First-principles data

- Sc₂RuCo (110) surface (P4/mmm, tetragonal), 4.4 Å film: DFT-r2SCAN magnetization M 0.34 μ_B/atom
- ordered Cd₀.₂₅Zn₀.₇₅S₀.₅Te₀.₅ (Cm, monoclinic), Ga substituting for Zn (site 6 of 6), 1 in 12: r2SCAN+D3(BJ)-ATM (remark: doubtful: the moment doesn't fit the electron count, so bands are partly filled on this k-mesh) total spin moment per cell 0.556 Bohr magnetons, maximum spin magnetic moment on a single atom 0.157 Bohr magnetons
- WSnS4, Cr substituting for Sn in a sheet, 1 in 6: BLYP vacuum work function 5.61 eV
- Cs₂AuSb (Cmcm, orthorhombic), neutral Sb vacancy, 32-atom cell: DFT-r2SCAN average displacement of first-nearest-neighbor atoms away from the defect site -0.322 Å, maximum change in position of a host atom 0.493 Å
- Y₆SnP₂S₃ (P1̄, triclinic), neutral antisite S on the P sublattice, 36-atom cell, from the pure elements: DFT-HSE06 (remark: doubtful: it includes the strain energy of another functional's geometry) formation enthalpy -0.54 eV
- magnesium silicide (Pnma, orthorhombic), Cu substituting for Mg (12-fold site), 1 in 16: DFT-r2SCAN energy of substitution 0.33 eV
- Zr2Si (I4/mcm), Rh substituting for Zr, 1 in 16: DFT-PBEsol density of states within about 0.4 eV of the Fermi energy 0.626 states/eV per atom
- ordered Sc₀.₅In₀.₅N (Pmmm, orthorhombic), neutral In vacancy (site 1 of 2), 24-atom cell: DFT-HSE06 (remark: doubtful: the moment doesn't fit the electron count, so bands are partly filled on this k-mesh) computed largest energy gap near the Fermi level 1.310 eV, computed E_gap (HOMO-LUMO) 0.000 eV, total spin moment per cell 2.5 Bohr magnetons, maximum spin magnetic moment on a single atom 0.528 Bohr magnetons
- SrZn (001) surface (Pnma, orthorhombic), 12.4 Å film: DFT-PBEsol (remark: doubtful) density of states within about 0.2 eV of the Fermi energy 0.914 states/eV per atom
- MgGa2SnN4 (I-42m), In substituting for Sn, 1 in 4: DD-PBE0 computed E_gap (HOMO-LUMO) 0.000 eV, maximum spin magnetic moment on a single atom 0.169 Bohr magnetons
- Ti₂Rh₃ (001) surface (I4/mmm, tetragonal), 22.4 Å film: DFT-HSE06 computed energy band gap 0.00 eV
- KCaCl3 (Cmcm): B3PW91 computed largest energy gap near the Fermi level 7.050 eV, computed E_gap (HOMO-LUMO) 7.050 eV
- CoNi₄ (C2/m, monoclinic): MACE-MPA-0 (machine-learned potential) compression modulus 216 GPa
- LiCaAs (P4/nmm, tetragonal): MACE-MPA-0+D3(BJ) (machine-learned potential) compression modulus 49 GPa
- USiS (P4/nmm, tetragonal): DFT-HSE06 magnetization M 0.69 μ_B/atom
- ordered Ga₀.₂Al₀.₈N (I4̄, tetragonal): PBEsol+D3(BJ) (remark: doubtful) hole effective mass (harmonic mean over directions) 0.643 m_0
- ordered MgSi₀.₂₅Ge₀.₇₅P₀.₅As₁.₅ (P1, triclinic): DFT-r2SCAN hole effective mass (harmonic mean over directions) 0.251 m_0, mixing energy relative to Mg₂Si₂PAs₃ and Mg₂Ge₂PAs₃ in the C2 structure 0.394 meV per atom
- LiAg₃Pb₄Te₄F₄ (I4̄2m, tetragonal): PET-MAD-S 1.6 (machine-learned potential) compression modulus 49 GPa
- Pt5Sn (C2/m), (100) surface, 8.3 Å film: DFT-PBEsol vacuum work function 5.18 eV
- Ti₄Cu₃Al (P4mm, tetragonal), Hf substituting for Ti (site 2 of 4), 1 in 16: DFT-r2SCAN length of lattice vector a 3.007 Å, c-axis lattice parameter 13.15 Å, mean distance between the dopant and its 14 nearest neighbours 2.943 Å, ΔV_atom/V_atom 1.089 %
- NiRu₃Co₄Si₃Ge (Pm, monoclinic): DFT-r2SCAN average distance from Ru to its 13 nearest neighbors 2.631 Å, average distance from Ni to its 13 nearest neighbors 2.601 Å
- NaScGe₂O₆ (001) surface (C2/c, monoclinic), 8.0 Å film: DFT-HSE06 EA 3.37 eV
- Ge₅Si₂C (Pm, monoclinic), neutral F at an interstitial site, 32-atom cell: v2-sregTM density of states within about 0.4 eV of the Fermi energy 0.137 states/eV per atom
- AcZn₂VN₄ (100) surface (I4̄2m, tetragonal), 8.0 Å film: DFT-r2SCAN EA 4.39 eV